GGA-PBEsol run on Ni7Ag (Fm-3m) (remark: without LO-TO splitting) finished: highest optical phonon frequency at Γ = 324 cm⁻¹
MS0 run on HgMg3Te2Se2 (Cmm2) (remark: doubtful) finished: m_h* (harmonic average over directions) = 0.338 m0
rigid-ion Morse (force field) run on Ba2ZrSnO6 (Fm-3m), at p = 1.5 GPa finished: atomic volume = 14 A^3/atom
r2SCAN+SOC run on Ta2Nb2CN (P3m1) finished: E_form = -0.8 eV/atom